DFT results

InGaSe2 (R3m) was studied in SevenNet-0+D3(BJ) (machine-learned potential), where its G_VRH equals 13.98 GPa, its Young's modulus (Voigt–Reuss–Hill average) equals 36.45 GPa, its elastic stiffness constant C11 equals 69.31 GPa, its elastic stiffness constant C12 equals 29.24 GPa, its elastic stiffness constant C13 equals 12.32 GPa and its elastic stiffness constant C33 equals 44.26 GPa.